PbEuI₄ (lead europium iodide) (space group P2/m); r2SCAN+rVV10; net spin moment 1.2 μ_B/atom